DFT results

monoclinic Li₂VAlO₄ (P2/m), neutral interstitial H, 32-atom supercell by GGA-PBE → total magnetization of the cell 9 Bohr magnetons, largest local spin magnetic moment μ_spin 2.054 Bohr magnetons
LiP5 (Pna21), Si substituting for P (site 5 of 5), 1 in 20 by GGA-PBE → total magnetization of the cell 1 Bohr magnetons, largest local spin magnetic moment μ_spin 0.199 Bohr magnetons
rutile-type MnF₂, substitutional Se impurity at the F site, substituted fraction x = 1/16 by LAK (remark: doubtful) → total magnetization of the cell 1 Bohr magnetons
2H-MoS₂ (P6₃/mmc), substitutional Sc impurity at the Mo site, doped at 1 in 8, biaxially strained by +0.75% in the (0001) plane by GGA-PBE (remark: doubtful) → total magnetization of the cell 0.114 Bohr magnetons, largest local spin magnetic moment μ_spin 0.025 Bohr magnetons
delafossite AgAlO2 (R-3m), neutral Ag vacancy, 28-atom cell by PBEsol+D3(BJ) → total magnetization of the cell 0.998 Bohr magnetons, largest local spin magnetic moment μ_spin 0.094 Bohr magnetons
monoclinic ordered Ga₀.₄Al₀.₆P (Cm), neutral Ga vacancy defect (site 1 of 2), 30-atom supercell by r²SCAN → total magnetization of the cell 3.001 Bohr magnetons, largest local spin magnetic moment μ_spin 0.302 Bohr magnetons
tetragonal B₂Te₅ (I4/m), substitutional Ge impurity at the B site, substituted fraction x = 1/8 by GGA-PBEsol (remark: doubtful) → total magnetization of the cell 0.432 Bohr magnetons, largest local spin magnetic moment μ_spin 0.055 Bohr magnetons
tetragonal MgTa₂O₆ (P4₂/mnm), neutral Mg vacancy defect, 36-atom supercell by GGA-PBEsol (remark: doubtful: the moment doesn't fit the electron count, so bands are partly filled on this k-mesh) → total magnetization of the cell 0.628 Bohr magnetons, largest local spin magnetic moment μ_spin 0.035 Bohr magnetons
defect chalcopyrite CdGa2Se4 (I-4), neutral Cd vacancy, 35-atom cell by GGA-PBEsol (remark: doubtful: the moment doesn't fit the electron count, so bands are partly filled on this k-mesh) → total magnetization of the cell 1.188 Bohr magnetons, largest local spin magnetic moment μ_spin 0.100 Bohr magnetons
trigonal Mg₃H₄O₅ (P-3m1), neutral H vacancy defect (site 2 of 2), 48-atom supercell by PBE+D3(BJ) (remark: doubtful: the moment doesn't fit the electron count, so bands are partly filled on this k-mesh) → total magnetization of the cell 0.753 Bohr magnetons, largest local spin magnetic moment μ_spin 0.391 Bohr magnetons
monoclinic GeSi₂N₄ (Pm), substitutional Al impurity at the Ge site (site 1 of 2), substituted fraction x = 1/4 by LDA (remark: doubtful) → total magnetization of the cell 0.000 Bohr magnetons, largest local spin magnetic moment μ_spin 0.000 Bohr magnetons
natrite (Na₂CO₃), substitutional B impurity at the C site, 12.5% B-doped by GGA-PBE → total magnetization of the cell 0.994 Bohr magnetons, largest local spin magnetic moment μ_spin 0.279 Bohr magnetons